Computed values

1. Si(111) surface with each topmost Si atom bonded to one F atom, etch step (*Si)2SiF2 + HCl(g) → (*Si)SiClF2 + *SiH (HCl breaking the Si-Si back bond; once the site has reacted with 1 F2), 1.15 nm² surface cell: r2SCAN+rVV10 (remark: an adsorbed atom starts beneath the surface) Si-Cl distance at the transition state (a bond that the reaction forms) 3.03 Å, Si-H distance at the transition state (a bond that the reaction forms) 1.79 Å, chlorine–hydrogen separation in the transition state for the bond that breaks 1.74 angstrom, TS bond distance of the Si–Si bond cleaved in the reaction 2.63 angstrom, TS imaginary frequency (lower bound) 657 cm-1
2. amorphous SiO2 functionalized with Si-CH3 at 4.1 groups per nm², etch step (*O)3Si(CH3) + HCl(g) → (*O)3SiCl + CH4(g) (HCl replacing CH3), at the silicon atom originally bound to oxygen at 1.61, 1.64 and 1.66 Å and to carbon at 1.84 Å, with the 1.84 Å bond being cleaved, 1.45 nm² slab model: r2SCAN+rVV10 (remark: one patch of a glass that a learned potential made; one site of one small amorphous model) Si-Cl distance at the transition state (a bond that the reaction forms) 2.69 Å, C-H distance at the transition state (a bond that the reaction forms) 1.28 Å, chlorine–hydrogen separation in the transition state for the bond that breaks 1.72 angstrom, silicon–carbon separation in the transition state for the bond that breaks 2.12 angstrom, TS imaginary frequency (lower bound) 585 cm-1
3. Si0.5Ge0.5(100)-(2×1) slab with one H adsorbed on each atom of the surface dimers, reaction Si-H* + SiHCl3 → Si-Cl* + SiH2Cl2, 1.22 nm² supercell: r2SCAN+rVV10 (remark: one random arrangement of the alloy) dTS(Si–Cl) of the bond formed in the reaction 2.41 angstrom, dTS(Si–H) of the bond formed in the reaction 1.60 angstrom, Si–H separation at the saddle point for the bond that breaks 1.79 angstrom, lower limit of the transition-state imaginary frequency 131 cm-1